First-principles data

crystal & case & functional & remark & effective coordination number of O & mean bond length of O [Å] \\
\hline
antipolar o-Hf0.5Zr0.5O2 (Pbca) with 6.25% Al cation substitution compensated by 1.56% vacancies on the O sublattice & clamped to the polar phase's (111) plane at +1% biaxial strain, in its own lowest orientation, one quasi-random Hf15Zr15Al2O63 cell & r2SCAN+rVV10 & - & 3.3 & 2.122 \\
(Lu, Nb) co-doped monoclinic HfO2 (P21/c) with 12.5% Lu and 12.5% Nb on the cation sites & stress-free, one quasi-random Hf24Lu4Nb4O64 cell & r2SCAN+rVV10 & - & 3.4 & 2.122 \\
t-Hf0.5Zr0.5O2:La (P42/nmc) with 12.5% La on the cation sublattice and 3.12% charge-compensating V_O on the O sublattice & clamped to the polar phase's (111) plane at +2% biaxial strain, in its own lowest orientation, one quasi-random Hf14Zr14La4O62 cell & r2SCAN+rVV10 & the tetragonal cell is distorted, and is tetragonal only on average & 3.2 & 2.163 \\
(In, Ta) co-doped monoclinic HfO2 (P21/c) with 12.5% In and 12.5% Ta on the cation sites & stress-free, one quasi-random Hf24In4Ta4O64 cell & r2SCAN+rVV10 & - & 3.4 & 2.118 \\
rock salt Al0.75Sc0.25N with O on 12.5% of the anion sites and compensating vacancies on 4.17% of the cation sites & stress-free, one quasi-random Al34Sc12N42O6 cell & r2SCAN+rVV10 & - & 4.5 & 2.037 \\
Al/Ta co-doped tetragonal HfO2 (P42/nmc) with 3.12% Al and 3.12% Ta on the cation sites & stress-free, one quasi-random Hf30AlTaO64 cell & r2SCAN+rVV10 & the tetragonal cell is distorted, and is tetragonal only on average & 3.1 & 2.104 \\
polar Pca2₁ phase of ZrO2 with 12.5 cat.% In and 12.5 cat.% Ta & stress-free, one quasi-random Zr24In4Ta4O64 cell & r2SCAN+rVV10 & - & 3.3 & 2.130 \\
tetragonal (P42/nmc) ZrO2 with La on 6.25% of the cation sites and V on 6.25% of the cation sites & stress-free, one quasi-random Zr28La2V2O64 cell & r2SCAN+rVV10 & - & 3.0 & 2.100 \\
Al-substituted m-phase Hf0.5Zr0.5O2 (P21/c) with an Al cation fraction of 12.5% and a compensating O-vacancy fraction of 3.12% & clamped to the polar phase's (001) plane at +2% biaxial strain, in its own lowest orientation, one quasi-random Hf14Zr14Al4O62 cell & r2SCAN+rVV10 & - & 3.2 & 2.087 \\
monoclinic (P21/c) ZrO2 with La on 3.12% of the cation sites, Al on 3.12% of the cation sites and compensating vacancies on 1.56% of the O sites & stress-free, one quasi-random Zr30LaAlO63 cell & r2SCAN+rVV10 & - & 3.4 & 2.135 \\
Er-substituted m-phase Hf0.5Zr0.5O2 (P21/c) with an Er cation fraction of 18.8% and a compensating O-vacancy fraction of 4.69% & stress-free, one quasi-random Hf13Zr13Er6O61 cell & r2SCAN+rVV10 & - & 3.4 & 2.143 \\
t-Hf0.5Zr0.5O2:Mg (P42/nmc) with 3.12% Mg on the cation sublattice and 1.56% charge-compensating V_O on the O sublattice & clamped to the polar phase's (001) plane at -3% biaxial strain, in its own lowest orientation, one quasi-random Zr16Hf15MgO63 cell & r2SCAN+rVV10 & - & 3.3 & 2.128 \\
(Lu, Nb) co-doped monoclinic HfO2 (P21/c) with 6.25% Lu and 6.25% Nb on the cation sites & stress-free, one quasi-random Hf28Lu2Nb2O64 cell & r2SCAN+rVV10 & - & 3.4 & 2.124 \\
monoclinic (P21/c) HfO2 with Gd on 6.25% and Si on 3.12% of cation sites and compensating vacancies on 1.56% of O sites & stress-free, one quasi-random Hf29Gd2SiO63 cell & r2SCAN+rVV10 & - & 3.2 & 2.097 \\
polar Pca2₁ phase of ZrO2 with 6.25 cat.% La and 6.25 cat.% Ta & stress-free, one quasi-random Zr28La2Ta2O64 cell & r2SCAN+rVV10 & - & 3.3 & 2.144 \\
(Y, Ta) co-doped monoclinic HfO2 (P21/c) with 6.25% Y and 6.25% Ta on the cation sites & stress-free, one quasi-random Hf28Y2Ta2O64 cell & r2SCAN+rVV10 & - & 3.4 & 2.126 \\
antipolar Pbca ZrO2 co-doped with 12.5% La and 6.25% Ce on the cation sublattice and charge-compensated by 3.12% vacancies on the O sublattice & stress-free, one quasi-random Zr26La4Ce2O62 cell & r2SCAN+rVV10 & the antipolar phase is strongly distorted & 3.3 & 2.174 \\
ZrO2 (polar orthorhombic, Pca2_1) co-doped with Gd on 6.25% and Ga on 6.25% of cation sites, with charge-compensating vacancies on 3.12% of the O sublattice & stress-free, one quasi-random Zr28Gd2Ga2O62 cell & r2SCAN+rVV10 & - & 3.3 & 2.130 \\
Ti-substituted Pca2₁ Hf0.5Zr0.5O2, 6.25% of cation sites & clamped to the polar phase's (111) plane at +1% biaxial strain, in its own lowest orientation, one quasi-random Hf15Zr15Ti2O64 cell & r2SCAN+rVV10 & - & 3.3 & 2.128 \\
vacancy-compensated Cr-doped Pca2₁ Hf0.5Zr0.5O2, Cr on 12.5% of cation sites and vacancies on 3.12% of O sites & stress-free, one quasi-random Hf14Zr14Cr4O62 cell & r2SCAN+rVV10 & - & 3.3 & 2.110 \\
t-Hf0.75Zr0.25O2:Sr (P42/nmc) with 3.12% Sr on the cation sublattice and 1.56% charge-compensating V_O on the O sublattice & stress-free, one quasi-random Hf23Zr8SrO63 cell & r2SCAN+rVV10 & the tetragonal cell is distorted, and is tetragonal only on average & 3.4 & 2.143 \\
tetragonal (P42/nmc) Hf0.5Zr0.5O2 with Ba on 3.12% of the cation sites and compensating vacancies on 1.56% of the O sites & clamped to the polar phase's (001) plane at +2% biaxial strain, in its own lowest orientation, one quasi-random Zr16Hf15BaO63 cell & r2SCAN+rVV10 & the tetragonal cell is distorted, and is tetragonal only on average & 3.1 & 2.134 \\
vacancy-compensated Ca-doped Pca2₁ Hf0.5Zr0.5O2, Ca on 6.25% of cation sites and vacancies on 3.12% of O sites & stress-free, one quasi-random Hf15Zr15Ca2O62 cell & r2SCAN+rVV10 & - & 3.4 & 2.136 \\
P42/nmc tetragonal Hf0.5Zr0.5O2 containing 3.12% silicon on the metal sites & stress-free, one quasi-random Zr16Hf15SiO64 cell & r2SCAN+rVV10 & - & 3.2 & 2.110 \\